We ran LAK on Si-for-Ti substitution in a monoclinic HfO$_{2}$(010) stack with TiN(001) electrodes on both sides and 7.5 extra O per nm² (interface 1, electrode-side interfacial plane, coordination 5 N + 1 O, 9.4×10^13 cm^-2) (remark: one site in one model; not checked against measurements) and found that its ΔE$_{f}$ at E$_{F}$ = E$_{F}$(electrode), w.r.t. Si and hcp-Ti is 2.96 eV.